First-principles data

r²SCAN run on silver sulfide [Cmcm] finished: B/G = 3.84, longitudinal wave speed c_L = 2.68 km/s, transverse sound velocity = 1.18 km/s, average sound velocity = 1.33 km/s, Debye temperature (Θ_D) = 145 K, κ_min = 0.38 W/(m·K); vs measured: Ag2S (α, monoclinic, P21/c): Debye temperature = 70 K
r²SCAN run on YMgGa6 [P4/mmm] (remark: metallic, and in good metals electrons carry most of the heat) finished: B/G = 3.19, longitudinal wave speed c_L = 3.99 km/s, transverse sound velocity = 1.87 km/s, average sound velocity = 2.11 km/s, Debye temperature (Θ_D) = 238 K, κ_min = 0.62 W/(m·K)